Calculated properties

SnSiGe2 (P3m1), +1% biaxial strain in the (0001) plane
functional: PET-OMAD-S (machine-learned potential)
lowest optical phonon at the zone centre (negative if imaginary): 52.24 cm⁻¹

ordered In0.5Ga0.5Sb (P3m1)
functional: PBEsol
lowest optical phonon at the zone centre (negative if imaginary): 31.23 cm⁻¹

HfZr2TiSi4 (Pmm2)
functional: MACE-MPA-0 (machine-learned potential)
lowest optical phonon at the zone centre (negative if imaginary): 54.25 cm⁻¹

TiSiC2 (R3m), (0001) in-plane biaxial strain of +2%, no out-of-plane cell relaxation
functional: r2SCAN
lowest optical phonon at the zone centre (negative if imaginary): 188.6 cm⁻¹
mean electronic relative permittivity: 11.52
long-wavelength refractive index (mean over directions): 3.394

NiCo2Si6 (I4/mmm), uniaxial strain ∥ [100]: -2%
functional: PBE
lowest optical phonon at the zone centre (negative if imaginary): 146.1 cm⁻¹

ScAgCs2Cl6 (Fm-3m)
functional: PBEsol
lowest optical phonon at the zone centre (negative if imaginary): 41.59 cm⁻¹

TiAsCl (P3m1), biaxially strained by +0.5% in the (0001) plane
functional: LDA
lowest optical phonon at the zone centre (negative if imaginary): 152.7 cm⁻¹

Ba4Ta2O9 (P63/m)
functional: PBEsol
lowest optical phonon at the zone centre (negative if imaginary): 37.52 cm⁻¹